Simulation summary

When a H_i center in tetragonal Sn3Ba4O10 (space group No. 139) is calculated with r2SCAN with HSE06 band edges, the transition level above valence band (+1/0) is 3.11 eV and the transition level below conduction band (+1/0) is 0.01 eV.
We ran DFT-r2SCAN on the cubic PtSbS(210) surface (space group No. 198) (top layer S, then S and 2 Pt) and found that its work function is 4.94 eV.
When the cobalt–vanadium anti-site defect pair in orthorhombic CoVB3 (space group No. 63) (charge: 0) is calculated with DFT-r2SCAN, the energy to exchange two nearby atoms is 2.82 eV.
When the orthorhombic Co2SeO3F2(001) surface (space group No. 62) (top layer Se, then 2 O (out of O2F2), 2 F (out of O2F2), O and 4 Co) is calculated with r2SCAN+U, the filled surface states above valence top is 0.12 eV and the tensile surface stress averaged over directions is 0.6 N/m.
We ran r2SCAN+rVV10 on the (100) surface of C12H12BN8Tl (space group P-1) (ending in Tl over H) and found that its empty surface states below conduction bottom is 0.53 eV and its tensile surface stress averaged over directions is 0.2 N/m.
When the H_i-V_Zr complex in baddeleyite (zirconium oxide) is calculated with PBE0 (remark: the host may rearrange around v_Zr–H_i(0)), the transition level above valence band (0/-3) is 2.16 eV.
We ran r2SCAN with HSE06 band edges on Te vacancy in TeO3 (space group R-3c) and found that its transition level above valence band (+4/+3) is 1.33 eV, its transition level below conduction band (+4/+3) is 1.60 eV, its transition level above valence band (+3/+2) is 1.81 eV, its transition level below conduction band (+3/+2) is 1.12 eV, its transition level above valence band (+2/+1) is 2.17 eV and its transition level below conduction band (+2/+1) is 0.76 eV.
When a V_Sb center in tetragonal MgSrSbF (space group No. 129) (growth conditions giving the lowest defect formation energy) is calculated with r2SCAN with HSE06 band edges, the formation energy with Fermi level at valence band top (charge +2) is -0.05 eV, the formation energy with Fermi level at valence band top (charge +1) is 0.16 eV, the formation energy with Fermi level at valence band top (charge 0) is 1.62 eV, the formation energy with Fermi level at valence band top (charge -1) is 3.42 eV and the formation energy with Fermi level at valence band top (charge -2) is 5.68 eV.
When an As_Si center in 10H-carborundum (space group No. 156) (1c site (2/3, 1/3, 0.7)) is calculated with DFT-HSE06, the transition level above valence band (+1/0) is 2.84 eV and the transition level below conduction band (+1/0) is 0.07 eV. In experiments on SiC (4H, P63mc), the defect level below the conduction band is 127 meV (for As, donor, cubic site).
We ran DFT-r2SCAN on Al on Sc's site next to F on O's site in cubic Sc2O3 (space group Ia-3) and found that its transition level above valence band (+1/0) is 4.46 eV and its transition level above valence band (0/-1) is 4.56 eV.
We ran DFT-HSE06 on a Cl_O center in cubic ordered In1.5Ga0.5O3 (space group No. 206) (remark: further charges may be stable) and found that its transition level above valence band (+1/0) is 2.72 eV and its transition level below conduction band (+1/0) is 0.02 eV.
When the monoclinic ordered ZnTe0.5Se0.5(30-1) surface (space group No. 8) (top layer Zn, then Zn3Te2Se2, from the bulk band edges) is calculated with DFT-HSE06, the electron affinity is 3.66 eV.